With r2SCAN, we obtain for a freestanding 0.99-nm-thick (110)-oriented thin film of CuAl2 (space group I4/mcm, No. 140) (9 atomic layers, both faces Al-terminated and cut 1.35 Å above the next Al layer, with 4.9 O atoms/nm² adsorbed in an ordered layer on the top face, 300 K, current along [1-1-1]) (remark: not checked against measurements) a ballistic conductance per width of 7.56 G₀/nm, a ballistic conductance per cross-sectional area of 0.592 ×10¹⁵ S/m², a ratio to the bulk's ballistic conductance per area of 0.620, a ratio to the bulk's conductivity (at the same constant relaxation time) of 0.410 and a ratio to the clean film's ballistic conductance (along the same crystal direction) of 0.632. Calculations on a Cl atom (bonded to Hf; accepting an H bond from O; Cl-Hf 2.37 Å; one of 2 alike) of intact adsorbed HfCl4 on α-cristobalite SiO2(101) with 4.9 single silanols per nm² (coverage 0.61 per nm²) with PBEsol ΔSCF on r2SCAN+rVV10 geometries (remark: its lab check passed, but had no case like this) yield a core-level Cl 2p3/2 binding energy (from the vacuum level of the adsorbate-free surface, calibrated to one measured line) of 204.84 eV. Calculations on the reaction Mo(acac)3(g) + 3/2 SiH(CH3)3(g) → Mo(s) + 3 CH3CHCHC(CH3)O(g) + 3/2 SiH2(CH3)2(g) + 3/2 CO2(g) (acac: acetylacetonate) with rev-vdW-DF2 (remark: this method missed its lab check, putting depositions too far uphill) yield an electronic reaction energy of 3.31 eV, a reaction free energy with each gas at 1 bar (200 °C) of 0.19 eV, a reaction free energy with each gas at 1 bar (300 °C) of -0.40 eV and a reaction free energy with each gas at 1 bar (400 °C) of -0.99 eV. With r2SCAN+rVV10, we obtain for an O₂Si≡Si• centre near the SiO2/Si(110) interface (1.4 Å into the amorphous SiO2 from interface 1, total charge 0, reaction: Si-H + HF → Si-F + H2) (remark: one path at one site in one model; the products have a lower arrangement; not checked against measurements) an energy of the final state relative to the neutral passivated site alone and HF in the gas of -1.14 eV. With HSE06, we obtain for wurtzite Zn0.67Mg0.33O with 2.08% of the anions replaced by Se (stress-free, one quasi-random Zn32Mg16O47Se cell, single domain) (remark: not checked against measurements) an elastic constant C11 of 204 GPa, an elastic constant C12 of 111 GPa, an elastic constant C13 of 97 GPa, an elastic constant C33 of 192 GPa and an elastic constant C44 of 47 GPa. With PBE0-D3(BJ)//ωB97X-D3(BJ), we obtain for the gas-phase electron–GaH(NH3) collision process yielding the Ga(NH3)⁺ fragment ion, a neutral H atom and 2 free electrons (remark: not checked against measurements) a thermochemical threshold energy at 0 K of 7.73 eV. With ωB97M-V//ωB97X-D3(BJ), we obtain for the dissociation of OsBr⁻ into Os and Br⁻ in the gas phase (remark: not checked against measurements; includes a large, rough spin-orbit shift) a dissociation energy at 0 K of 1.44 eV. With r2SCAN+rVV10, we obtain for monoclinic (P21/c) Hf0.25Zr0.75O2 with Ge on 6.25% of the cation sites (stress-free, one quasi-random Zr23Hf7Ge2O64 cell) an effective coordination number of Ge of 5.6, a mean bond length of Ge of 1.923 Å, an effective coordination number of Zr of 6.5, a mean bond length of Zr of 2.130 Å, an effective coordination number of Hf of 6.6 and a mean bond length of Hf of 2.124 Å. Calculations on the Al-terminated γ-TiAl(110) surface with adsorbed Al(N(CH3)2)F2 with detailed balance with unit sticking on RPBE//rev-vdW-DF2 (remark: the same calculation in rev-vdW-DF2 missed its lab check on binding energies) yield a log10 of the desorption rate constant in s⁻¹ (200 °C) of 1.9, a log10 of the desorption rate constant in s⁻¹ (300 °C) of 4.7 and a log10 of the desorption rate constant in s⁻¹ (400 °C) of 6.7. With transition-state theory on r2SCAN+rVV10, we obtain for Si/graphene (single adatom) (remark: this method missed its lab check on barriers; only a scale, as the barrier is under 3 kT) a rate per path of hopping in the easiest direction (25 °C) of 2e+12 s⁻¹, a rate per path of hopping in the easiest direction (100 °C) of 2.5e+12 s⁻¹, a rate per path of hopping in the easiest direction (250 °C) of 3.1e+12 s⁻¹ and a rate per path of hopping in the easiest direction (400 °C) of 3.6e+12 s⁻¹. With r2SCAN+rVV10, we obtain for a C atom (bonded to O and Co, and to Ni of the surface) of intact adsorbed Co(CO)3(NO) on clean NiSi(010) (Pnma setting, b the shortest axis) (coverage 0.89 per nm²) (remark: the thin slab distorts; the surface is metastable, as it has a lower form; partly dissociated, with a bond stretched by over 18%; a bond of the surface opens) a bond length C-O of 1.16 Å, a bond length C-Co of 1.83 Å, a bond length C-Ni (to the surface) of 2.00 Å and a height above the adsorbate-free surface's top heavy atom of 2.1 Å. Calculations on an anatase TiO2 supercell of 12 formula units with 4 Mg and 8 Ta substituting for Ti (lowest arrangement found, stress-free, space group P-1) with r2SCAN+rVV10 (remark: not checked against measurements) yield a share of O in the valence band edge of 0.95, a share of Ta in the valence band edge of 0.05, a share of Ta in the conduction band edge of 0.84 and a share of O in the conduction band edge of 0.15. With HSE06 ΔSCF on r2SCAN geometries, we obtain for an O atom (neighbours Ga at 1.82 Å (which has 4 O), Zn at 1.86 Å (3 O), Zn at 1.88 Å (3 O); 3.32 Å from the defect) at an O vacancy (charge 0; the missing O was bonded to 1 In, 1 Ga and 1 Zn; nearest metals In at 1.7 Å, Ga at 1.7 Å, Zn at 2.4 Å, Ga at 3.0 Å and Zn at 3.7 Å) in low-density amorphous structure of InGaZnO4 at 4.75 grams per cubic centimetre (remark: not checked against measurements; a learned potential made the glass) a core-level O 1s binding-energy shift (relative to its element's mean in the defect-free film) of 0.27 eV. With r2SCAN with spin–orbit coupling, we obtain for HfWSi (space group Pnma, No. 62) (r2SCAN structure, axes b < a < c) a ballistic conductance per area (across the (111) plane) of 0.266 ×10¹⁵ S/m². Calculations on Cu on Nb's site next to a vacancy of Nb in Nb (space group Im-3m) (in the lowest form on its migration path) with RPBE (remark: the same calculation in PBEsol missed its lab check) yield a relaxation volume of -13.5 Å³. Calculations on [Ge(C6H4O2)(OH)2(H2O)] in aqueous solution (trigonal bipyramidal, singlet, ligand bound by 2 phenolic O; ligand, in any protonation state: catecholate) with B3LYP-D4/C-PCM with no outer waters yield a O-H bond length of the most positive H of 0.974 Å, a zero-point energy of 369.3 kJ/mol and a coordination number of Ge of 5.